At the r2SCAN+U+rVV10 level, orthorhombic LiMnIn2Cl5 [Cmc21] shows a VB1–VB2 splitting in the spin channel of the VBM of 0.38 eV. According to DFT (r2SCAN), Sc2Pd2Sn [R-3m] has a bandgap calculated with spin–orbit coupling (SOC) of 0.00 eV.